Within DFT-r2SCAN, the (001) facet of low cristobalite (silica) (5.3 Å film) is found to have a calculated bandgap of 4.05 eV. Measurements on bulk SiO2 (quartz, P3121) find a band gap of 9.0 eV (approximate). Within PET-MAD-S 1.6 (machine-learned potential), Mg4AlIn3 in R-3m is found to have a Hill shear modulus of 22.24 GPa, a modulus of elasticity (Hill average) of 58.07 GPa, an elastic stiffness c11 of 71.73 GPa, an elastic stiffness c12 of 34.87 GPa, an elastic stiffness c13 of 36.90 GPa and an elastic stiffness c33 of 90.46 GPa. Mo2NbTi(010) surface in Imm2 (4.4 Å film) was studied in WC, where its calculated bandgap equals 0.00 eV. Within WC, the (001) facet of titanium nitride (TiN) (12.6 Å film) is found to have an electronic DOS in a window of about ±0.2 eV centered on the Fermi energy of 0.350 states/eV per atom. tin nitride (Sn3N4) in I-43d was studied in DFT-PBE, where its atomic volume equals 15.3 Å³/atom. Within DFT-PBE, ordered Ga0.5Al0.5N in Cm is found to have a unit cell dimension a of 11.65 angstrom, a b of 3.173 angstrom, a lattice parameter c of 5.490 angstrom, a crystallographic density Dx of 4.626 g cm⁻³, a ⟨dNN⟩ of 1.918 angstrom and a lattice angle β of the conventional cell of 118.1 °. PtCoSi2(010) surface in Pmc2_1 (11.8 Å film) was studied in DFT-PBEsol, where its workfunction equals 4.80 eV. A sheet of HfSnS2Se2 in Pm (1 layer) was studied in DFT-r2SCAN (remark: doubtful), where its workfunction equals 6.10 eV. Within DFT-PBE, Cu2CeGe2(100) surface in I4/mmm (4.2 Å film) (remark: doubtful) is found to have a slab thickness d between the centres of the outermost atoms of 2.429 angstrom. Within DFT-PBE, a Ni-on-Si substitution in ditantalum silicide (Ta2Si) in I4/mcm (1 in 8) is found to have an electronic DOS in a window of about ±0.4 eV centered on the Fermi energy of 0.558 states/eV per atom. alpha-molybdenum diboride(11-20) surface (7.5 Å film) was studied in SevenNet-0 (machine-learned potential), where its surface energy σ equals 1.21 J/m². A two-dimensional (2D) nanosheet of SiH in P-3m1 (2 layers) was studied in HSE06@PBE, where its calculated Eg (direct) equals 3.027 eV. ZnFe3Na4As4 in Pmm2 was studied in DFT-r2SCAN (remark: doubtful: it includes the strain energy of another functional's geometry), where its formation enthalpy equals -0.38 eV per atom. Within DFT-PBE, neutral antisite Ga on the P sublattice (site 3 of 5) in Ga6P5As in P3m1 (36-atom cell) (remark: doubtful: the moment doesn't fit the electron count, so bands are partly filled on this k-mesh) is found to have a calculated largest spacing between adjacent energy levels near the Fermi level of 0.585 eV and a calculated gap between the highest occupied and lowest unoccupied levels of 0.000 eV. A two-dimensional (2D) nanosheet of GeSb2Se4 in R3m (1 layer) was studied in HSE03 (remark: doubtful), where its E_vac − E_CBM equals 4.73 eV. Within DFT-r2SCAN, a N-on-C substitution (next to 3 Nb and 3 Ta) in NbTa2C3 in P-3m1 (1 in 12) is found to have a substitutional energy of -0.98 eV. matlockite-type BaFCl in P4/nmm was studied in HSE06@PBE, where its calculated bandgap equals 6.87 eV. Zr4Hf2C3N3 in C2/m was studied in SevenNet-0 (machine-learned potential), where its formation enthalpy equals -1.38 eV per atom. Within DFT-r2SCAN, K4SnSiO6 in P21/m (remark: doubtful) is found to have a harmonic average of the effective mass of holes over crystal directions of 1.887 m0 and an E_mix (ref. K2SnO3 and K2SiO3, both Pnma) of 37.14 meV per atom. Within DFT-r2SCAN, MoWAl(100) surface in I4mm (4.8 Å film) is found to have an electronic DOS in a window of about ±0.2 eV centered on the Fermi energy of 0.949 states/eV per atom. Within SevenNet-l3i5 (machine-learned potential), HfZrO4 in Pmmn is found to have a formation enthalpy of -3.40 eV per atom. Within DFT-HSE06, SnCs2BrCl5(100) surface in I4mm (14.8 Å film) is found to have a calculated bandgap of 3.65 eV. A neutral As-on-P antisite (site 1 of 3) in Ga5AlP3As3 in P1 (36-atom cell) was studied in DFT-PBE, where its calculated largest spacing between adjacent energy levels near the Fermi level equals 1.085 eV and its calculated gap between the highest occupied and lowest unoccupied levels equals 1.085 eV. A two-dimensional (2D) nanosheet of PtHfSe2Te2 in Pm (1 layer) was studied in DFT-r2SCAN, where its workfunction equals 4.38 eV. Within SCAN, a (110)-oriented film of hafnium carbide (HfC) (about 10 Å thick, with S for the outermost C) (remark: doubtful) is found to have a N(EF) of 0.387 states/eV per atom. Within DFT-HSE06, ordered Sn0.5Ge0.5Te in Cm is found to have a calculated bandgap of 0.49 eV. The (100) facet of antimony telluride (Sb2Te3) in Immm (4.3 Å film) was studied in DFT (LDA) (remark: doubtful: it includes the strain energy of another functional's geometry), where its surface energy σ equals 0.38 J/m². Nb4PbCaBa2O12 in I4/mmm was studied in SevenNet-0 (machine-learned potential), where its Debye characteristic temperature from elastic data equals 420.9 K. Within RPBE, a neutral O interstitial in WTi7N8 in P-3m1 (32-atom cell, from the pure elements) (remark: doubtful: it includes the strain energy of another functional's geometry) is found to have a defect formation energy of 2.08 eV. Within MACE-MPA-0+D3(BJ) (machine-learned potential), Na5KSb2O8 in P2 is found to have a vt (polycrystal) of 3.024 km s⁻¹ and a Debye characteristic temperature from elastic data of 427.3 K. GeSi5 in I-4m2 was studied in DFT (LDA), where its calculated largest spacing between adjacent energy levels near the Fermi level equals 0.447 eV and its calculated gap between the highest occupied and lowest unoccupied levels equals 0.447 eV. A neutral O monovacancy (next to 6 Mg) in ZnMg2O3 in P-3m1 (24-atom cell, from the pure elements) was studied in WC (remark: doubtful: it includes the strain energy of another functional's geometry), where its defect formation energy equals 6.98 eV.